First-principles data

In (space group R-3m, rhombohedral) by DFT-r2SCAN => D(E) averaged from about 0.4 eV below to about 0.4 eV above EF 0.381 states/eV per atom
TiPtNi2Si4 (space group Pm, monoclinic) by PET-OMat-S (machine-learned potential) => lowest optical phonon frequency at Γ (imaginary shown as negative) 107.8 1/cm
Lu6Se5 (space group C2/m, monoclinic) by PET-MAD-S 1.6 (machine-learned potential) => bulk modulus B 79 GPa
cubic double perovskite Ba2BiTaO6 by DFT-PBEsol => average volume per atom 15.8 Å³ per atom